Simulation summary

- La2Sn2O7 (Fd-3m), (110) surface: r²SCAN surface formation energy 1.24 J m-2
- (0001)-oriented RhCoSe3 surface (R-3, #148), no spin: r2SCAN+rVV10 surface formation energy 0.57 J m-2
- V2TiCr2O10 (P2_1/c, #14): r2SCAN+U atomic volume 11.2 Å^3/atom
- HfSbTe (P4/nmm, #129): r²SCAN magnetic moment 0.00 μB per atom
- half-Heusler ZnLiP: LAK calculated offset of the lowest direct bandgap above the fundamental bandgap in the LAK meta-GGA 0.73 eV
- SnSi (P6_3mc, #186): r2SCAN+rVV10 atomic volume 27.0 Å^3/atom
- Bi5Se8 (F-43m, #216): Meep, on r2SCAN dense L/S contrast of the mask 93.4 %, mask-induced best-focus difference between two pitches 15.1 nm
- Ge2As2Se (Cmc2_1, #36): r2SCAN+rVV10 density ρ 5.13 g/cm^3, formation energy with respect to competing phases 61 meV atom⁻¹, cohesive energy E_c 3.47 eV per atom